Calculated properties

rev-vdW-DF2 gives CH3CH2CH2/Rh(211) a shortest interfacial C–Rh bond, adsorbate C to surface Rh of 2.10 Å, a shortest interfacial H–Rh bond, adsorbate H to surface Rh of 1.89 Å, a length of the C–H bond in the adsorbed state of 1.17 Å and a longest C-C bond length in the adsorbate of 1.53 Å.

rev-vdW-DF2 predicts that CCHCHCHC on Al/Rh-terminated RhAl(110) has a shortest interfacial C–Rh bond, adsorbate C to surface Rh of 2.02 Å, a shortest interfacial C–Al bond, adsorbate C to surface Al of 2.24 Å, a longest C-C bond length in the adsorbate of 1.41 Å and a longest carbon-hydrogen bond length in the adsorbate of 1.10 Å.